Formula; Case; Method; Remark; Change in ideal work of separation per segregant atom, Rice-Wang thermodynamic model, segregant at its most favourable site on either fracture surface (negative if embrittling) [eV]; Areal change in separation energy caused by the solute, for the most favorable site on either fracture surface [J m-2]
Ag at the fcc Rh Σ5 (310)[001] symmetric tilt GB; one solute atom per 0.91 nm²; DFT-r2SCAN; only its sign was checked against measurements; -0.93; -0.16